formula	symmetry	method	result
CaPt2SnSb	P2_1/m	r²SCAN	electric field gradient V_zz at Sb 3.23 ×10²¹ V/m²; (V_xx − V_yy)/V_zz at the Sb site 0.25; modulus of the antimony nuclear quadrupole coupling e²Qq/h 42.4 MHz; highest Sb NQR frequency 12.6 MHz
La5AlSi2O13	Pm	r²SCAN	G-modulus 55.9 GPa; Young's modulus E 146 GPa; ν 0.31; crystal density 5.49 g/cm3; modulus of hydrostatic compression 127 GPa; A^U 0.08
KMg2Cd2As3	R-3m	r2SCAN + spin-orbit coupling	hole-band spin splitting 0.00 meV; valence-band spin-splitting strength α_v 0.00 eV Å; CB spin splitting 0.00 meV; linear spin-splitting coefficient of the conduction band 0.00 eV Å
Na2MgHf2S6	C2/m	r²SCAN	ΔE(VB1–VB2) 0.00 eV
Li6HfZr2N6	P-31m	r2SCAN + spin-orbit coupling	hole-band spin splitting 0.00 meV; valence-band spin-splitting strength α_v 0.00 eV Å; CB spin splitting 0.00 meV; linear spin-splitting coefficient of the conduction band 0.00 eV Å
YMn6Si6	P6/mmm	r²SCAN	electric field gradient V_zz at Y -0.87 ×10²¹ V/m²; (V_xx − V_yy)/V_zz at the Y site 0.00; electric field gradient V_zz at Mn -5.40 ×10²¹ V/m²; (V_xx − V_yy)/V_zz at the Mn site 0.73; modulus of the manganese nuclear quadrupole coupling e²Qq/h 43.1 MHz; highest Mn NQR frequency 11.9 MHz
KBa2LaF8	I-4m2	r²SCAN	modulus of the lanthanum nuclear quadrupole coupling e²Qq/h 2.83 MHz; highest La NQR frequency 0.606 MHz; electric field gradient V_zz at F 1.56 ×10²¹ V/m²; (V_xx − V_yy)/V_zz at the F site 0.34
Na3AuO2	Ibam	HSE06	calculated band gap 2.44 eV
La2MgNi2	Cmmm	r²SCAN	5d-projected local density of states at the Fermi level per eV per lanthanum atom 1.00; 4f-projected local density of states at the Fermi level per eV per lanthanum atom 0.090; 3d-projected local density of states at the Fermi level per eV per nickel atom 0.37
WCo3Al2	P4/mmm	r²SCAN	atomic volume 12.0 Å3/atom
Ag2Mo2O7	P-1	r²SCAN	effective mass m_n* for electrons 4° away from [1−10] 1.0 m_0; effective mass m_n* for electrons 18° away from [110] 6.5 m_0; electron effective mass along a direction 2° from the reciprocal axis c* 25 m_0
Cr3Se3S	Cm	r²SCAN	K_0 72 GPa